[HSE06 on r²SCAN geometries] amorphous Ga2O3, Ga atom (bonded to 5 O at 1.85 to 2.06 Å), defect-free, quenched sample 6 (remark: such values missed their lab check; a learned potential made the glass): quadrupole coupling C_Q of ⁷¹Ga = -11.3 MHz
[HSE06 on r²SCAN geometries] a-GaZnO (Ga:Zn = 2:1), Ga atom (bonded to 4 O at 1.80 to 1.88 Å) (the lower in coupling of 2 such), defect-free, quenched sample 4 (remark: such values missed their lab check; a learned potential made the glass): quadrupole coupling C_Q of ⁷¹Ga = -11.1 MHz
[r2SCAN meta-GGA] amorphous In-Ga-Zn oxide (In:Ga:Zn = 1:4:1), Ga atom (with a share of the trapped electrons; neighbours O at 1.91, 1.93, 1.93 and 2.32 Å; nearest metal Ga at 2.59 Å; 1.78 Å from the defect) at an O vacancy (charge 0; the missing O was bonded to 3 Ga and 1 Zn; nearest metals Ga at 1.4 Å, Ga at 1.8 Å, Ga at 2.4 Å, Zn at 2.5 Å and Ga at 3.7 Å) (remark: such values missed their lab check; a learned potential made the glass; the sign means little, as η is near 1): quadrupole coupling C_Q of ⁷¹Ga = 19.1 MHz, field-gradient asymmetry η = 0.91
[r2SCAN meta-GGA] amorphous multicomponent oxide with In, Ga and Zn cations in a mole ratio of 2:3:1, Ga atom (bonded to 4 O at 1.83 to 1.88 Å) (the 3rd highest in coupling of 5 such), defect-free, quenched sample 3 (remark: such values missed their lab check; a learned potential made the glass): quadrupole coupling C_Q of ⁷¹Ga = 14.1 MHz, field-gradient asymmetry η = 0.35
[HSE06 on r²SCAN geometries] amorphous multicomponent oxide with In, Ga and Zn cations in a mole ratio of 1:3:2, Ga atom (bonded to 4 O at 1.81 to 1.87 Å) (the higher in coupling of 2 such), defect-free, quenched sample 8 (remark: such values missed their lab check; a learned potential made the glass): quadrupole coupling C_Q of ⁷¹Ga = 15.5 MHz
[HSE06 on r²SCAN geometries] a-GaZnO (Ga:Zn = 1:1), Ga atom (neighbours O at 1.82, 1.87 and 1.92 Å; H at 1.54 Å; nearest metal Zn at 2.96 Å; 1.54 Å from the defect) at an O vacancy holding one H (charge -1; as H on metal; the missing O was bonded to 2 Ga and 1 Zn; nearest metals Zn at 1.7 Å, Ga at 1.7 Å, Ga at 2.1 Å, Zn at 3.4 Å and Ga at 3.5 Å) (remark: such values missed their lab check; a learned potential made the glass; metals trap two of the electrons): quadrupole coupling C_Q of ⁷¹Ga = -31.1 MHz, field-gradient asymmetry η = 0.29
[HSE06 on r²SCAN geometries] amorphous Ga-Zn oxide (Ga:Zn = 5:1), Ga atom (bonded to 5 O at 1.89 to 2.10 Å), defect-free, quenched sample 7 (remark: such values missed their lab check; a learned potential made the glass): quadrupole coupling C_Q of ⁷¹Ga = -21.2 MHz
[r2SCAN meta-GGA] amorphous In-Ga oxide (In:Ga = 1:2), Ga atom (bonded to 6 O at 1.96 to 2.33 Å), defect-free, quenched sample 4 (remark: such values missed their lab check; a learned potential made the glass): quadrupole coupling C_Q of ⁷¹Ga = 12.0 MHz, field-gradient asymmetry η = 0.65
[r2SCAN meta-GGA] amorphous In-Ga oxide (In:Ga = 3:1), Ga atom (bonded to 5 O; 3.72 Å from the defect) at an O vacancy (charge +2; the missing O was bonded to 3 In and 1 Ga; nearest metals In at 2.0 Å, In at 2.0 Å, Ga at 2.2 Å, In at 2.6 Å and Ga at 3.7 Å) (remark: such values missed their lab check; a learned potential made the glass): quadrupole coupling C_Q of ⁷¹Ga = 5.3 MHz, field-gradient asymmetry η = 0.23
[LAK on r²SCAN geometries] a-InGaO (In:Ga = 1:5), Ga atom (bonded to 4 O; 3.22 Å from the defect) at an O vacancy holding one H (charge +1; as H on metal; the missing O was bonded to 1 In and 2 Ga; nearest metals Ga at 1.7 Å, In at 2.1 Å, Ga at 2.3 Å, Ga at 3.2 Å and Ga at 3.4 Å) (remark: such values missed their lab check; a learned potential made the glass): quadrupole coupling C_Q of ⁷¹Ga = -6.5 MHz
[r2SCAN meta-GGA] a-InGaO (In:Ga = 1:1), Ga atom (bonded to 5 O; 3.05 Å from the defect) at an O vacancy holding two H (charge +2; as one H on metal and a hydroxyl; the missing O was bonded to 3 Ga; nearest metals Ga at 1.9 Å, Ga at 2.0 Å, Ga at 2.4 Å, In at 3.3 Å and Ga at 3.3 Å) (remark: such values missed their lab check; a learned potential made the glass): quadrupole coupling C_Q of ⁷¹Ga = 18.3 MHz, field-gradient asymmetry η = 0.65
[r2SCAN meta-GGA] amorphous In-Ga-Zn oxide (In:Ga:Zn = 1:1:2), Ga atom (bonded to 4 O at 1.80 to 1.89 Å) (the highest in coupling of 3 such), defect-free, quenched sample 8 (remark: such values missed their lab check; a learned potential made the glass): quadrupole coupling C_Q of ⁷¹Ga = 20.0 MHz, field-gradient asymmetry η = 0.56
[HSE06 on r²SCAN geometries] amorphous multicomponent oxide with In, Ga and Zn cations in a mole ratio of 2:1:1, Ga atom (bonded to 5 O and 1 H; to 5 O without the defect; 1.89 Å from the defect) at interstitial H (charge -1; as H on metal; nearest metals In at 1.8 Å, Ga at 1.9 Å, Ga at 2.7 Å, Ga at 3.2 Å and In at 3.2 Å) (remark: such values missed their lab check; a learned potential made the glass; the structure isn't a minimum in HSE06; usually not the lowest form at this charge; includes a lasting rearrangement of the glass): quadrupole coupling C_Q of ⁷¹Ga = 6.8 MHz
[HSE06 on r²SCAN geometries] amorphous multicomponent oxide with In, Ga and Zn cations in a mole ratio of 4:1:1, Ga atom (bonded to 4 O; 2.83 Å from the defect) at interstitial H (charge +1; as a hydroxyl; nearest metals In at 2.5 Å, In at 2.6 Å, In at 2.6 Å, In at 2.7 Å and Ga at 2.8 Å) (remark: such values missed their lab check; a learned potential made the glass): quadrupole coupling C_Q of ⁷¹Ga = -7.8 MHz
[r2SCAN meta-GGA] a-InGaO (In:Ga = 2:1), Ga atom (bonded to 4 O; to 5 O without the defect; 2.64 Å from the defect) at interstitial H (charge -1; as H on metal; nearest metals Ga at 1.5 Å, In at 2.5 Å, Ga at 2.6 Å, Ga at 3.1 Å and In at 3.4 Å) (remark: such values missed their lab check; a learned potential made the glass; usually not the lowest form at this charge; includes a lasting rearrangement of the glass): quadrupole coupling C_Q of ⁷¹Ga = 29.6 MHz, field-gradient asymmetry η = 0.20